Relaxed structures from a DFT study of a Si vacancy near the interface of HfO2/SiO2 on Si(001)

They can include metastable forms and reference structures, such as a clean host or a free molecule. Learned potentials proposed many of the starting structures, and made any amorphous part.

A periodic cell (H8Hf66O260Si243), relaxed in HSE06:
577
Lattice="10.8885 10.8885 0 -10.8885 10.8885 0 1.0762 -0.3654 37.9438" pbc="T T T"
O -2.587 8.107 0.223
O -8.05 13.601 0.166
O 2.831 13.597 0.167
O -2.589 18.984 0.218
Si -1.441 9.256 0.274
Si -6.872 14.723 0.299
Si 4.004 14.721 0.305
Si -1.445 20.135 0.276
Si 1.579 1.715 0.427
Si 1.99 7.041 0.378
Si -6.808 9.375 0.441
Si 4.088 9.378 0.443
Si 1.571 12.6 0.43
Si 1.98 17.924 0.383
Si -3.704 6.965 0.506
Si -3.707 17.846 0.505
Si -1.734 3.555 0.633
Si -3.402 12.673 0.585
Si 7.484 12.665 0.591
Si -1.735 14.451 0.629
Si 0.226 8.133 1.553
Si -8.083 10.929 1.635
Si 2.805 10.929 1.634
Si 0.217 19.013 1.562
Si 3.005 5.446 1.724
Si -2.431 10.893 1.726
Si 8.457 10.881 1.728
Si 5.647 13.649 1.673
Si -5.237 13.652 1.674
Si 2.985 16.329 1.735
Si -2.601 5.372 1.809
Si -5.278 8.181 1.759
Si 5.614 8.175 1.759
Si -2.607 16.259 1.816
Si 0.082 2.744 1.864
Si 0.074 13.635 1.864
Si -1.123 6.782 3.001
Si -9.384 9.514 3.004
Si 1.504 9.521 3.006
Si -6.641 12.254 2.992
Si 4.243 12.251 2.995
Si -1.135 17.664 3.017
Si 1.538 4.144 3.074
Si -6.574 6.779 3.127
Si 4.317 6.785 3.135
Si 7.008 9.548 3.065
Si -3.882 9.566 3.059
Si 1.508 15.036 3.095
Si -1.126 1.271 3.196
Si -3.988 4.091 3.163
Si -1.135 12.174 3.204
Si -3.992 14.983 3.173
Si -2.563 2.687 4.434
Si 0.191 5.475 4.443
Si -8.008 8.161 4.385
Si -2.507 8.156 4.371
Si 2.888 8.178 4.39
Si -5.287 10.909 4.404
Si 5.603 10.893 4.4
Si -7.984 13.615 4.387
Si 2.897 13.623 4.383
Si -2.517 19.026 4.396
Si -5.269 5.452 4.538
Si -10.657 10.812 4.5
Si 0.231 10.829 4.497
Si -2.573 13.586 4.456
Si 0.142 16.353 4.487
Si 5.612 5.451 4.55
Si -1.177 4.07 5.765
Si 4.22 4.07 5.818
Si -3.848 6.818 5.799
Si 1.543 6.837 5.78
Si 7.013 6.812 5.838
Si -6.628 9.507 5.754
Si -1.18 9.493 5.792
Si 4.252 9.524 5.78
Si -9.302 12.234 5.787
Si 6.962 12.232 5.783
Si -3.94 12.256 5.804
Si 1.567 12.267 5.785
Si -1.256 14.973 5.849
Si 4.23 14.957 5.805
Si 1.535 17.708 5.785
Si -1.176 20.362 5.802
Si 0.19 2.7 7.121
Si 2.884 5.471 7.142
Si -5.244 8.169 7.134
Si -7.973 10.854 7.148
Si -2.552 10.881 7.115
Si 2.924 10.922 7.147
Si 8.343 10.864 7.117
Si 0.172 13.614 7.145
Si 5.625 13.609 7.136
Si 2.887 16.344 7.137
Si -2.506 5.435 7.155
Si 0.184 8.161 7.156
Si 5.625 8.166 7.17
Si -5.296 13.615 7.176
Si 0.163 19.006 7.169
Si -2.649 16.303 7.287
Si -3.89 4.066 8.49
Si 1.543 4.095 8.471
Si -6.605 6.785 8.487
Si -1.149 6.793 8.521
Si 4.226 6.812 8.54
Si -3.872 9.524 8.494
Si 7.003 9.53 8.507
Si 1.519 9.576 8.47
Si -6.59 12.201 8.499
Si 9.707 12.222 8.474
Si -1.233 12.27 8.481
Si 4.297 12.266 8.515
Si 1.536 14.994 8.495
Si 1.541 20.37 8.494
Si -1.197 17.662 8.55
Si -4.135 14.984 8.709
Si 2.903 2.688 9.747
Si 2.905 8.255 9.821
Si 11.029 10.813 9.821
Si 0.127 10.893 9.822
Si 8.358 13.588 9.847
Si 2.944 13.67 9.833
Si -5.24 5.427 9.854
Si 0.223 5.442 9.864
Si 8.31 8.132 9.884
Si -7.949 8.151 9.853
Si -2.522 8.16 9.864
Si -5.203 10.877 9.867
Si 5.684 10.92 9.86
Si -2.611 13.605 9.876
Si 0.182 16.315 9.893
Si 5.266 5.46 10.195
Si 1.57 1.316 11.041
Si 1.546 12.27 11.062
Si -1.169 4.07 11.174
Si -3.888 6.793 11.204
Si 1.637 6.818 11.161
Si -6.532 9.492 11.189
Si -1.166 9.507 11.247
Si 4.349 9.548 11.188
Si -1.238 14.964 11.2
Si 1.574 17.687 11.217
Si 6.908 6.799 11.254
Si 9.673 9.49 11.261
Si -3.859 12.195 11.29
Si 7.031 12.243 11.272
Si 4.323 14.976 11.268
Si 3.295 5.525 12.244
Si 0.25 2.655 12.385
Si -7.899 10.94 12.393
Si 2.966 10.989 12.387
Si 0.157 13.538 12.421
Si -2.513 5.452 12.545
Si 0.264 8.15 12.547
Si -5.197 8.146 12.621
Si 5.712 8.246 12.649
Si -2.581 16.344 12.575
Si 2.968 16.384 12.595
Si 0.216 19.045 12.578
Si -2.542 10.805 12.697
Si 8.344 10.853 12.675
Si -5.137 13.495 12.747
Si 5.701 13.613 12.658
Si 1.79 4.053 13.461
Si -9.198 9.574 13.736
Si 1.676 9.604 13.717
Si 1.524 14.922 13.689
Si -1.047 1.309 13.859
Si -1.096 6.79 13.894
Si -6.572 12.122 13.95
Si -1.101 12.192 13.912
Si 4.284 12.204 13.918
Si -1.169 17.691 13.921
Si -3.815 4.11 14.006
Si -6.616 6.881 14.039
Si 4.284 6.911 13.961
Si -3.874 14.992 14.037
Si -3.86 9.427 14.14
Si 7.031 9.522 14.169
Si 0.234 5.158 14.892
Si 2.678 2.527 14.993
Si 2.621 13.406 15.049
Si 0.599 0.193 15.124
Si -2.048 2.971 15.118
Si 0.571 11.065 15.143
Si 0.047 16.061 15.053
Si -7.596 8.726 15.213
Si 3.285 8.756 15.172
Si -5.764 10.319 15.247
Si 5.096 10.4 15.224
Si -2.143 13.839 15.185
Si -4.989 5.739 15.292
Si 5.854 5.775 15.286
Si -2.596 7.806 15.442
O 1.552 1.459 15.504
O -0.831 4.024 15.488
Si 8.245 7.851 15.454
O 1.572 12.275 15.583
O 7.059 6.777 15.741
O -1.027 14.953 15.663
O -3.775 6.728 15.75
H 1.001 5.735 16.02
H 0.836 16.694 16.132
O 3.039 3.356 16.343
O 3.041 14.227 16.385
O 0.339 10.243 16.544
O -2.682 13.064 16.518
O 8.281 13.132 16.471
O 0.377 21.182 16.548
O 2.515 8.649 16.65
H -5.486 10.751 16.647
H 5.33 10.828 16.634
O 5.116 5.434 16.699
O 5.16 16.269 16.697
O 2.503 19.518 16.679
O -1.937 8.094 16.925
O -1.976 18.991 16.942
Si 1.322 9.366 17.509
Si 1.314 20.263 17.519
O -4.376 14.477 17.84
Si 2.607 3.383 17.901
O -0.789 5.934 17.939
Si 2.6 14.285 17.938
O 6.508 14.409 17.865
Si -3.007 13.629 17.998
Si 7.918 13.619 17.968
O -0.831 16.829 17.985
O 1.103 4 18.069
Si 5.332 4.66 18.09
O 1.09 14.902 18.082
Si 5.351 15.511 18.1
Si -1.056 7.514 18.168
O 0.375 8.262 18.21
Si -1.088 18.416 18.183
O 0.339 19.17 18.201
O -1.632 3.519 18.464
O -8.214 12.781 18.497
O 2.671 12.803 18.549
O -1.645 14.389 18.482
O 3.856 4.183 18.585
Si -0.347 4.525 18.622
O 3.86 15.086 18.604
Si -0.37 15.411 18.64
O -8.886 10.258 18.686
O 2.005 10.272 18.663
O 7.538 12.39 18.923
O -3.442 12.444 18.981
O -4.908 5.542 19.274
O 5.943 5.571 19.282
Si -8.801 11.664 19.489
Si 2.078 11.658 19.501
O -1.834 7.742 19.603
O -1.855 18.659 19.62
O 0.583 1.276 19.865
O 0.571 12.15 19.873
O -4.222 10.106 19.967
O 6.686 10.099 19.957
O -0.16 4.772 20.197
Si -3.356 11.464 20.248
Si 7.56 11.455 20.229
O -0.168 15.651 20.213
O -1.762 11.17 20.425
O 9.148 11.156 20.455
Si -4.497 5.193 20.801
O -7.931 11.524 20.837
Si -4.509 16.093 20.799
O 2.94 11.499 20.851
Si -0.47 1.047 21.041
Si -0.495 11.934 21.04
O -3.057 4.546 21.1
O -3.068 15.442 21.083
Si -1.673 7.995 21.201
Si -1.686 18.894 21.219
Hf -4.884 8.817 21.286
Hf 6.004 8.821 21.278
O -5.612 15.071 21.437
O 5.279 15.067 21.436
O -4.513 6.671 21.486
O 6.373 6.679 21.492
O -0.521 8.963 21.595
O -3.807 12.115 21.645
O 7.078 12.126 21.609
O -0.532 19.854 21.625
O 3.255 5.79 21.665
O 3.253 16.673 21.666
Hf -1.157 4.485 21.811
Hf -1.176 15.371 21.819
O -0.829 2.433 21.879
O -6.728 8.252 21.868
O 4.162 8.257 21.883
O -0.849 13.32 21.88
O -3.025 8.564 22.009
O 7.852 8.576 22.027
O -1.557 6.59 22.059
O 1.566 7.733 22.144
O -1.572 17.481 22.064
O 1.567 18.622 22.144
O 2.848 3.18 22.168
Si 3.886 4.398 22.194
O 2.852 14.064 22.168
Si 3.889 15.283 22.193
O 0.193 0.303 22.321
O 0.15 11.185 22.326
Si 3.025 7.218 22.369
Si 3.026 18.104 22.365
O -5.456 10.271 22.576
O 5.428 10.28 22.562
Hf -7.752 11.956 22.757
Hf 3.137 11.953 22.764
O 0.395 4.827 23.146
Hf 0.703 9.259 23.119
O 0.387 15.713 23.146
Hf 0.711 20.148 23.126
Hf -3.306 6.65 23.308
O -8.278 9.99 23.269
O 2.598 9.988 23.272
Hf -3.314 17.544 23.319
Hf -4.307 11.757 23.528
Hf 6.586 11.764 23.503
O -6.001 12.839 23.57
O 4.894 12.844 23.56
O 1.596 1.847 23.723
O 1.584 12.733 23.71
O 3.84 4.627 23.848
O -4.414 5.031 23.825
O 3.843 15.514 23.847
O -4.419 15.921 23.827
Hf -0.441 1.569 23.937
O -2.028 4.885 23.936
Hf -0.451 12.456 23.94
O -2.035 15.776 23.941
O 3.352 7.237 24.041
O -5.002 7.627 24.034
O 5.883 7.629 24.047
O -2.48 12.898 24.002
O 8.415 12.896 23.987
O 3.355 18.127 24.038
Hf -6.438 9.218 24.124
Hf 4.45 9.22 24.116
Hf 1.848 3.856 24.179
Hf 1.844 14.742 24.173
Hf -0.464 6.057 24.723
O 0.574 7.853 24.652
O -0.247 10.639 24.73
O 10.646 10.64 24.726
Hf -0.465 16.945 24.723
O 0.577 18.741 24.656
O -2.165 7.456 24.774
O -2.163 18.347 24.778
O -4.667 10.175 24.898
O 6.224 10.183 24.88
Hf 5.042 5.942 24.992
Hf -3.39 14.52 25.017
Hf 7.506 14.517 25.01
Hf 5.046 16.831 24.988
O -7.174 11.238 25.076
O 3.714 11.244 25.062
O 0.117 3.082 25.256
O 0.118 13.971 25.256
O 1.373 5.509 25.454
O -4.315 12.589 25.526
O 6.58 12.591 25.511
O 1.374 16.395 25.451
Hf -6.354 13.095 25.707
Hf 4.54 13.098 25.697
O 2.714 3.031 25.895
O 2.716 13.915 25.886
O -5.306 14.918 25.933
O 5.588 14.918 25.929
Hf 2.156 7.34 26.007
O -7.178 8.793 26.023
O 3.709 8.799 26.017
Hf 2.158 18.224 26.009
O -4.195 6.293 26.331
O 6.696 6.291 26.333
O 3.752 6.049 26.508
O -2.276 9.785 26.517
O 8.615 9.785 26.513
O 3.754 16.933 26.505
O -1.104 6.018 26.599
O -1.102 16.906 26.601
Hf 6.834 10.667 26.741
Hf -2.587 7.598 26.776
Hf 8.302 7.599 26.779
Hf -0.358 10.451 26.785
Hf 10.533 10.45 26.784
Hf -4.058 10.663 26.758
O 1.461 0.793 26.86
O -2.904 3.773 26.909
O 1.282 9.141 26.869
Hf -7.866 10.488 26.914
Hf 3.023 10.492 26.907
O 1.46 11.682 26.857
O -2.906 14.662 26.914
O 1.283 20.029 26.871
O -0.958 1.476 27.046
O -0.958 12.365 27.047
Hf 0.935 2.73 27.16
Hf 0.936 13.619 27.157
O 4.694 11.811 27.341
O -6.197 11.811 27.352
O -4.381 8.847 27.568
O 6.506 8.853 27.561
Hf -4.38 4.936 27.894
Hf -4.38 15.827 27.9
O -0.914 7.949 28.018
O -0.914 18.837 28.02
O 1.94 6.921 28.064
O 1.941 17.807 28.063
O -0.505 3.933 28.202
O -3.629 12.048 28.184
O 7.257 12.048 28.174
O -0.504 14.821 28.202
O 2.237 3.804 28.322
O 2.24 14.689 28.318
Hf -2.017 13.406 28.384
Hf 8.87 13.404 28.381
Hf 3.376 5.487 28.494
O -2.864 6.189 28.543
O -5.983 14.592 28.474
O 4.907 14.59 28.469
Hf 3.378 16.373 28.491
O -2.863 17.08 28.546
Hf -0.932 5.877 28.743
Hf -0.932 16.765 28.744
O -5.674 6.418 28.846
O 5.214 6.422 28.845
O -8.115 9.732 28.878
O 2.775 9.735 28.871
O -0.267 10.345 28.866
O 10.623 10.344 28.864
Hf 0.831 8.528 28.974
Hf 0.831 19.416 28.976
Hf -5.297 12.788 29.205
Hf 5.591 12.785 29.202
O 0.917 1.886 29.362
Hf -5.124 8.354 29.395
Hf 5.764 8.361 29.389
O 0.916 12.774 29.361
O -3.594 14.37 29.414
O 7.293 14.369 29.411
O -5.488 10.506 29.654
O 5.399 10.511 29.654
O -7.164 12.416 29.902
O 3.724 12.417 29.897
O 0.173 6.954 30.11
O 0.175 17.84 30.111
Hf 2.35 2.99 30.205
Hf 2.35 13.878 30.203
O -1.626 12.772 30.27
O 9.261 12.77 30.267
O 2.89 5.124 30.377
O -3.517 8.228 30.382
O 7.37 8.235 30.379
O 2.889 16.011 30.375
Hf -7.282 10.386 30.529
Hf 3.602 10.388 30.525
Hf -0.001 11.388 30.582
Hf 10.886 11.388 30.582
O -1.35 4.655 30.769
O -1.35 15.544 30.767
O -6.473 8.504 30.906
O 4.414 8.507 30.9
O 0.903 9.373 30.881
O 0.896 20.261 30.884
O 5.85 13.394 31.25
O -5.038 13.393 31.251
Hf -2.965 14.142 31.403
Hf 7.923 14.143 31.401
O 1.936 0.86 31.607
O 1.938 11.751 31.606
O 1.063 3.702 31.671
O 1.063 14.59 31.67
Si -3.176 8.419 31.947
Si 7.711 8.422 31.944
Si -0.306 4.507 31.982
Si -0.307 15.395 31.98
O 3.51 3.405 32.062
O -3.82 4.93 32.1
Hf 0.271 7.879 32.142
O 3.51 14.293 32.061
O -3.819 15.819 32.099
Hf 0.269 18.766 32.143
O -1.716 7.858 32.196
O -1.719 18.746 32.193
O 2.4 7.229 32.26
O -3.422 9.963 32.329
O 7.466 9.965 32.33
O -1.01 10.995 32.277
O 9.878 10.998 32.279
O 2.399 18.117 32.262
Hf 2.517 5.203 32.461
Si -6.065 13.497 32.517
Si 4.824 13.498 32.518
Hf 2.517 16.091 32.46
O 0.354 5.828 32.617
O -3.069 12.608 32.637
O 7.819 12.61 32.636
O 0.353 16.715 32.618
O -7.685 9.853 32.704
O 3.204 9.854 32.702
O -4.376 7.6 32.768
O 6.51 7.601 32.763
Si -2.476 11.148 32.931
Si 8.412 11.15 32.932
O -6.65 12.019 32.88
O 4.239 12.02 32.881
O 4.731 5.969 32.951
Hf -6.834 7.969 32.968
Hf 4.056 7.97 32.964
Si -8.158 11.374 32.997
Si 2.732 11.374 32.996
O 4.732 16.857 32.953
O -1.105 3.604 33.101
Si -4.509 5.952 33.106
Si 6.378 5.953 33.104
O -1.107 14.49 33.097
O 0.285 8.717 33.94
O -5.471 14.198 33.862
O 5.415 14.199 33.865
O 0.281 19.604 33.942
O 1.909 0.789 34.315
O 1.909 11.676 34.315
O 2.44 5.223 34.421
O 2.44 16.108 34.42
O -3.707 5.847 34.522
O -3.71 16.738 34.52
O -2.624 10.965 34.554
O 8.262 10.968 34.554
Si -0.904 3.442 34.758
O 3.417 7.635 34.821
Si -0.905 14.328 34.755
O 3.414 18.52 34.824
O 0.618 2.886 35.11
O 0.615 13.772 35.109
O 3.478 2.521 35.349
O -1.268 4.909 35.316
O -1.635 7.458 35.262
O -2.097 13.394 35.273
O 8.794 13.395 35.276
O -1.27 15.796 35.311
O -1.638 18.345 35.263
Si 2.444 6.472 35.442
Si -0.143 8.137 35.373
O 3.476 13.407 35.352
Si -5.787 13.672 35.388
Si 5.099 13.674 35.391
Si 2.442 17.356 35.443
Si -0.145 19.022 35.374
Si 1.947 1.946 35.461
Si -2.415 6.06 35.494
O -4.692 12.456 35.519
O 6.198 12.462 35.526
Si 1.945 12.832 35.462
Si -2.418 16.946 35.492
Si -3.08 12.133 35.569
Si 7.809 12.135 35.572
O 0.938 6.995 35.733
O 0.935 17.877 35.73
O -0.102 9.209 36.624
O -5.467 14.665 36.642
O 5.412 14.667 36.648
O -0.1 20.091 36.627
O 1.859 1.242 36.917
O 2.862 5.903 36.907
O 1.853 12.129 36.918
O 2.857 16.787 36.91
O -3.046 6.001 36.988
O -3.047 16.88 36.987
O -2.755 11.679 37.074
O 8.137 11.676 37.075
H -0.182 3.605 37.243
H -5.089 9.581 37.171
H 5.814 9.587 37.178
H -0.183 14.514 37.243
O -6.822 7.883 37.919
O 4.08 7.885 37.911
